DFT results

orthorhombic Cu2GeSTe2 (space group Imm2) | r2SCAN+SOC (remark: doubtful: it includes the strain energy of another functional's geometry) | E_f -0.18 eV atom⁻¹
orthorhombic SiSe2, ruthenium-for-silicon substitution, 1/12 substitution | rVV10 | energy of substitution 1.97 eV
tetragonal LaAg6Al2 (space group P4/mmm), gallium-for-aluminum substitution, 1/8 substitution | PBEsol | electronic DOS in a window of about ±0.4 eV centered on the Fermi energy 0.440 states/eV per atom
Sc3Au2CuZn3 (space group P-62m) | vdW-DF | electronic DOS in a window of about ±0.2 eV centered on the Fermi energy 0.669 states/eV per atom
L12-ordered Fe3Pt, cadmium-for-platinum substitution, 1/8 substitution | PBEsol+DMFT | largest local d moment surviving at long times in the paramagnet 1.984 μB | largest instantaneous d-shell magnetic moment 2.483 μB
tetragonal NbNi2Zn3 (space group P4/mmm), platinum-for-nickel substitution, 1/8 substitution | MS-B86bl (remark: doubtful: it includes the strain energy of another functional's geometry) | energy of substitution -0.63 eV
orthorhombic Sc12Ga2AlZn (space group Imm2) | PET-OMAD-S (machine-learned potential) | G_VRH 38.42 GPa | Hill-averaged Young's modulus 95.40 GPa | Γ-point frequency of the computational cell's topmost phonon branch 260.7 1/cm | ΔE_mix vs. P-6m2 Sc6GaAl and P-6m2 Sc6GaZn 0.166 meV atom⁻¹ | Poisson's ratio (Voigt–Reuss–Hill average) 0.241 | speed of sound (longitudinal, polycrystalline) 5.369 km/s
orthorhombic Ag2HgSI2 (100) surface (space group Cmc21), d_slab = 13.6 Å | r2SCAN+rVV10 | conduction band minimum below the vacuum level 4.22 eV
hexagonal UPdSn (space group P63/mmc), neutral tin vacancy, cell size N_atoms = 36 | LDA | electronic DOS in a window of about ±0.4 eV centered on the Fermi energy 1.729 states/eV per atom | near-EF spin polarization 47.59 % | cell spin magnetic moment 30 μB | largest on-site spin moment 1.961 μB
Y5ZrSb6 (space group C2/m), neutral Zr-on-Y antisite (site 2 of 3), 36-atom cell | v2-sregTM | electronic DOS in a window of about ±0.4 eV centered on the Fermi energy 0.341 states/eV per atom
monoclinic LuWO4 (space group P2/c), rhenium-for-tungsten substitution, 1/4 substitution | vdW-DF-cx | electronic DOS in a window of about ±0.4 eV centered on the Fermi energy 0.310 states/eV per atom | near-EF spin polarization -26.22 % | cell spin magnetic moment 0.959 μB | largest on-site spin moment 2.013 μB
hexagonal Ti4AuZnC2 (11-20) surface (space group P-6m2), d_slab = 4.5 Å | PBEsol | electronic DOS in a window of about ±0.2 eV centered on the Fermi energy 0.840 states/eV per atom
monoclinic Cs2SrSn2Se4 (010) surface (space group C2/m), d_slab = 4.2 Å | HISS (remark: doubtful: the cells may differ in a second way, such as a distortion that only some of them made, so their differences needn't come from the stated change) | calculated direct gap Eg,dir 1.911 eV
Zr2IrZn (space group P21/m), (010) surface, 4.3 Å film | SG4 | electronic DOS in a window of about ±0.2 eV centered on the Fermi energy 0.895 states/eV per atom
tetragonal YNi4Sn6 (001) surface (space group I-42m), d_slab = 4.6 Å | HSE06 (remark: doubtful: it includes the strain energy of another functional's geometry) | surface energy σ 0.97 J/m2
tetragonal ScNi2Cu4 (101) surface (space group I4/mmm), d_slab = 7.4 Å | r2SCAN | work function Φ 4.68 eV
hexagonal MgNiP (space group P63/mmc), arsenic-for-phosphorus substitution, 1/8 substitution | HSE06 | electronic DOS in a window of about ±0.4 eV centered on the Fermi energy 0.413 states/eV per atom
monoclinic Sn2BiSbSe5 (010) surface (space group Cm), d_slab = 5.8 Å | PBEsol | calculated band gap Eg 0.84 eV
rhombohedral PtNi3 (10-10) surface (space group R-3m), d_slab = 6.0 Å | r2SCAN | electronic DOS in a window of about ±0.2 eV centered on the Fermi energy 0.886 states/eV per atom | near-EF spin polarization -61.69 % | largest on-site spin moment 1.079 μB
Sc2S3 (space group C2/c) | SevenNet-0 (machine-learned potential) | E_f -1.91 eV atom⁻¹; vs lab value: Sc2S3 (Fddd): formation enthalpy = -1171.5 kJ/mol (298 K)
rhombohedral GeTiSe3 (space group R-3) | r2SCAN+rVV10 | length of lattice vector a 6.367 Å | unit-cell edge length c 19.46 Å | mass per unit volume 5.212 g/cm³ | average distance from each atom to its closest neighbor 2.426 Å | avg. interlayer spacing 6.488 Å
hexagonal B4As3P (space group P63mc) | r2SCAN+D4 (remark: doubtful: it includes the strain energy of another functional's geometry) | ΔE_mix vs. P63mc BP and P63mc BAs 5.444 meV atom⁻¹
CrRh2 (space group I41/amd), (001) surface, 22.6 Å film | vdW-DF | net magnetic moment μ 0.55 Bohr magnetons per atom
monoclinic Ba3Ga2Si4 (space group C2/m), copper-for-gallium substitution, 1/6 substitution | PBEsol | energy of substitution 0.03 eV